tetragonal RuIrCuAl (P4mm, no. 99), (110) slab, slab thickness = 4.0 Å
functional: PBEsol
density of electronic states g(E) within roughly 0.2 eV on either side of the Fermi level: 1.252 states/eV per atom

tetragonal HfNi$_{2}$Cu (I4/mmm, no. 139)
functional: LDA
density of electronic states g(E) within roughly 0.2 eV on either side of the Fermi level: 0.393 states/eV per atom
average Fermi velocity: 4.681 10⁵ m/s

BaAg2BSe4 (I-42m)
functional: HISS
density of electronic states g(E) within roughly 0.2 eV on either side of the Fermi level: 0.345 states/eV per atom

monoclinic Nb$_{2}$W$_{6}$Mo$_{3}$ (C2/m, no. 12), (110) slab, slab thickness = 8.8 Å
functional: HSE06
density of electronic states g(E) within roughly 0.2 eV on either side of the Fermi level: 0.611 states/eV per atom

tetragonal VPt$_{3}$Zn$_{2}$ (P4/mmm, no. 123), (101) slab, slab thickness = 10.7 Å
functional: HSE06
density of electronic states g(E) within roughly 0.2 eV on either side of the Fermi level: 0.410 states/eV per atom

monoclinic Y$_{3}$Sc$_{2}$ (C2/c, no. 15)
functional: N12
density of electronic states g(E) within roughly 0.2 eV on either side of the Fermi level: 1.922 states/eV per atom

GaSb, (100) film, about 14 Å thick
functional: vdW-DF-C09
density of electronic states g(E) within roughly 0.2 eV on either side of the Fermi level: 0.454 states/eV per atom

TiSnTaS6 (Cm), sheet, 1 layer
functional: r2SCAN+D3(BJ)
density of electronic states g(E) within roughly 0.2 eV on either side of the Fermi level: 0.286 states/eV per atom

V8AlGe2 (C2/m), (001) surface, 11.2 Å film
functional: PBEsol
remark: doubtful: the cells may be in different spin or electronic states, so their differences needn't come from the stated change
density of electronic states g(E) within roughly 0.2 eV on either side of the Fermi level: 0.939 states/eV per atom

YAu2 (I4/mmm), (001) surface, 8.9 Å film
functional: HSEsol
density of electronic states g(E) within roughly 0.2 eV on either side of the Fermi level: 0.682 states/eV per atom

Ac2Cu2O5 (C2/m), (001) surface, 9.8 Å film
functional: HISS
density of electronic states g(E) within roughly 0.2 eV on either side of the Fermi level: 0.136 states/eV per atom

rhombohedral V$_{3}$Mn$_{2}$Al$_{2}$ (R$\bar{3}$m, no. 166), (10$\bar{1}$1) slab, slab thickness = 10.6 Å
functional: PBEsol
density of electronic states g(E) within roughly 0.2 eV on either side of the Fermi level: 0.914 states/eV per atom
spin polarization P close to the Fermi level: -14.94 %
largest local magnetic moment (spin contribution): 2.615 μ_B